Formula; Space group; System; Theory; Remark; Result
K₂MgSn; #194; -; DFT-r2SCAN; -; total magnetic moment per atom 0.00 μB per atom
Pr₂O₃; #206; -; DFT-HSE06; 4f levels left out; calculated minimum vertical gap between the valence and conduction bands 5.08 eV
Zn₁₉Hf₁₁Zr₈TaN₄₀; #8; Hᵢ defect; DFT-r2SCAN; -; "binding energy of a single interstitial H atom 2.24 eV; lattice volume expansion due to a single hydrogen interstitial 0.6 Å³; net spin moment change of the simulation cell after inserting one hydrogen atom 0.00 Bohr magnetons"
C15 ErPt₂; -; (110) surface plane; DFT-r2SCAN; -; E_surf 1.54 J m⁻²